| crystal | space group | method | polarisation reversal barrier [meV/atom] |
|---|---|---|---|
| Ag1 F6 Fe1 Li2 | R3 | r2SCAN+U | 21.5 |
| Ag3SI | R3 | r2SCAN+rVV10, an upper bound | 17.2 |
| Cs2 Nb2 O1 Se5 | P21 | r2SCAN+rVV10, an upper bound | 39.8 |
| Nb2 O1 Rb2 Se5 | P21 | r2SCAN+rVV10, an upper bound | 53.5 |
| NaPbF3 | R3c | r²SCAN | 56.7 |